DFT results

CaCoH6Na in #216, neutral vacant Ca site, 36-atom cell
functional: WC
cell spin magnetic moment: 2 μB
largest on-site spin moment: 0.528 μB

HgRb6S4 in #186, P dopant on a S site (8-fold site), 1 in 16
functional: DFT-PBEsol
cell spin magnetic moment: 1 μB
largest on-site spin moment: 0.448 μB